First-principles data

formula, functional, remark, thermochemical onset at 0 K [eV]
gas-phase EI fragmentation pathway Mo(OAc)3 + e⁻ → [Mo(OAc)2]⁺ + OAc + 2e⁻, B2GP-PLYP-D3(BJ)//ωB97X-D3(BJ), not checked against measurements, 11.45
dissociative electron attachment to gas-phase SiClI3 yielding I⁻ and SiClI2, PBE0-D3(BJ)//ωB97X-D3(BJ), not checked against measurements, -0.11